DFT results

r²SCAN+rVV10 run on Si(111), with one H on each top Si atom, after replacing 2.6 H per nm² by Br, removal of one surface atom as SiBr(g), 1.15 nm² cell (remark: not checked against measurements; an upper bound) finished: energy cost of removal at the easiest site found, with any ligands abstracted from the surface = 6.42 eV